| Formula | Space group | Case | Method | Remark | Result | expt. |
|---|---|---|---|---|---|---|
| intermetallic BaZnInGa2 | Imm2, #44 | - | PBEsol | - | bulk modulus 51 GPa | - |
| normal spinel magnesium aluminum oxide | - | substitutional In on the Mg site (In_Mg), 1-in-8 replacement | HISS | - | computed widest gap near the Fermi level 5.777 eV; computed gap between filled and empty levels 1.343 eV; net spin moment of the cell 1 μB; largest spin moment on one atom 0.170 μB | - |
| ordered W0.8Mo0.2S1.4Se0.6 | Cm, #8 | neutral W vacancy (V_W) (site 2 of 4), cell size N_atoms = 30 | r2SCAN+rVV10 | - | computed widest gap near the Fermi level 0.235 eV | - |
| rubidium lanthanum osmium oxide Rb2LaOsO6 | Fm-3m, #225 | substitutional Zr on the La site (Zr_La), 1-in-4 replacement | AM05 | doubtful: it includes the strain energy of another functional's geometry | substitution energy 0.2 eV | - |
| ordered Hf0.5Zr0.5SSe | C2/m, #12 | ultrathin sheet, 2-layer | r2SCAN+rVV10 | - | ionization potential 6.2 eV | - |
| intermetallic FePt2 | P63/mmc, #194 | (11-20) surface, t_film = 8.6 Å | r²SCAN | doubtful | spin polarisation near the Fermi level -40.62 % | - |
| AsS2 | - | neutral As-on-S antisite (As_S) (next to 1 S) in a sheet, cell size N_atoms = 30 | HSE06 | doubtful | work function 5.3 eV | - |
| magnesium lead sulfide MgPb2S3 | Immm, #71 | (010) surface, t_film = 11.5 Å | r2SCAN+rVV10 | - | electron affinity 3.1 eV | - |
| AtBa2N2 | C2/c, #15 | (010) surface, t_film = 6.6 Å | r²SCAN | - | density of states within about 0.2 eV of the Fermi level 0.280 states/eV per atom | - |
| Cu2O | Pn-3m | (311) surface, 3.8 Å film | HSE06 | - | computed smallest direct gap 1.554 eV | bulk Cu2O (cuprite, Pn-3m): band gap 2.17 eV |
| intermetallic Sc2ZrGa2 | P4/mbm, #127 | - | PET-OMAD-S (machine-learned potential) | - | volume 19 Å³/atom | - |
| BaGaGePbPt | Aem2, #39 | - | optB88-vdW | - | computed band gap 0.0 eV | - |